Computed values

PBEsol run on ordered HgS₀.₇₅Te₀.₂₅ (space group No. 121), Fmm2-ordered finished: energy relative to the P-4m2 order = -1.525 meV/atom
rSCAN run on ordered AlP₀.₅Sb₀.₅ (space group No. 216) (remark: doubtful: it includes the strain energy of another functional's geometry) finished: energy relative to the P-4m2 order = 16.16 meV/atom